CaCuSb (P6_3/mmc, No. 194), electrons as charge carriers; HSE06+SOC; (S²σ/τ)_max at room temperature 40 ×10¹⁰ W/(m K² s); (S²σ/τ)_max at T = 600 K 100 ×10¹⁰ W/(m K² s); (S²σ/τ)_max at T = 900 K 150 ×10¹⁰ W/(m K² s)
La4Ge3 (I-43d, No. 220), positive charge carriers (holes); r2SCAN+SOC (remark: The undoped crystal's own electrons and holes change the coefficient by 10 μV/K or more up to 10¹⁹ per cm³ at 300 K, up to 10²⁰ at 600 K and up to 10²⁰ at 900 K, and the second set's often at heavier doping and lower temperature too. Those values, of which some even have their sign reversed, hang on the overlap, and on giving electrons and holes the same relaxation time. r2SCAN can close a real gap. HSE06 gives these bands no gap); (S²σ/τ)_max at room temperature 5.5 ×10¹⁰ W/(m K² s); (S²σ/τ)_max at T = 600 K 13 ×10¹⁰ W/(m K² s); (S²σ/τ)_max at T = 900 K 18 ×10¹⁰ W/(m K² s)
Sr2AuSb (Fm-3m, No. 225), electrons as charge carriers; HSE06+SOC; (S²σ/τ)_max at room temperature 46 ×10¹⁰ W/(m K² s); (S²σ/τ)_max at T = 600 K 120 ×10¹⁰ W/(m K² s); (S²σ/τ)_max at T = 900 K 170 ×10¹⁰ W/(m K² s)
Ba2MgSi2O7 (C2/c, No. 15), positive charge carriers (holes); HSE06+SOC; (S²σ/τ)_max at room temperature 7.7 ×10¹⁰ W/(m K² s); (S²σ/τ)_max at T = 600 K 11 ×10¹⁰ W/(m K² s); (S²σ/τ)_max at T = 900 K 12 ×10¹⁰ W/(m K² s)
SrLa4Al4TiO15 (Cmmm, No. 65), positive charge carriers (holes); r2SCAN+SOC; (S²σ/τ)_max at room temperature 27 ×10¹⁰ W/(m K² s); (S²σ/τ)_max at T = 600 K 48 ×10¹⁰ W/(m K² s); (S²σ/τ)_max at T = 900 K 60 ×10¹⁰ W/(m K² s)
Ca2Bi2O2Se3 (C2/m, No. 12), positive charge carriers (holes); HSE06+SOC; (S²σ/τ)_max at room temperature 6.6 ×10¹⁰ W/(m K² s); (S²σ/τ)_max at T = 600 K 22 ×10¹⁰ W/(m K² s); (S²σ/τ)_max at T = 900 K 40 ×10¹⁰ W/(m K² s)
Ti3Ni4Bi2Sb2 (I-42m, No. 121), positive charge carriers (holes); r2SCAN+SOC (remark: The undoped crystal's own electrons and holes change the coefficient by 10 μV/K or more up to 10¹⁹ per cm³ at 600 K and up to 10²⁰ at 900 K, and the second set's often at heavier doping and lower temperature too. Those values, of which some even have their sign reversed, hang on the gap, and on giving electrons and holes the same relaxation time. HSE06 gives these bands a gap of 0.63 eV); (S²σ/τ)_max at room temperature 8.8 ×10¹⁰ W/(m K² s); (S²σ/τ)_max at T = 600 K 19 ×10¹⁰ W/(m K² s); (S²σ/τ)_max at T = 900 K 32 ×10¹⁰ W/(m K² s)
SrGaF5 (C2/c, No. 15), positive charge carriers (holes); HSE06+SOC (remark: The holes are so heavy that they may hop rather than move in bands, which the calculation assumes); (S²σ/τ)_max at room temperature 8.3 ×10¹⁰ W/(m K² s); (S²σ/τ)_max at T = 600 K 9.1 ×10¹⁰ W/(m K² s); (S²σ/τ)_max at T = 900 K 8.9 ×10¹⁰ W/(m K² s)